r2SCAN+rVV10 predicts that a surface Cu atom (bonded to O, and to N of the adsorbate; 0.4 Å below the adsorbate-free surface's top heavy atom) beside reacted SiH2(NEt2)2 (split into C8H21N2Si (on Cu and O) and H (on Cu)) on pristine Cu2O(111) (coverage 0.81 per nm²) (remark: another termination may be more stable; the surface is metastable, as it has a lower form; includes a rearrangement of the slab; other products may be lower) has a bond length Cu-O of 1.84 Å and a bond length Cu-N (to the adsorbate) of 1.96 Å.